First-principles data

formula & system & functional & remark & a_iso(²⁷Al) [MHz] & ²⁷Al anisotropic hyperfine constant b (A∥ = a + 2b) [MHz] \\
\hline
2H-aluminium nitride & O–C complex (O_N–C_N), charge +1, spin 1/2, about C1 symmetry, nucleus: Al with 3 N at 1.86 to 1.89 Å and 1 C at 2.04 Å, 2.04 Å from the atom with the most spin & r2SCAN on HSE06 geometries & the isotropic part lacks core polarization & 49.4 & 17.6 \\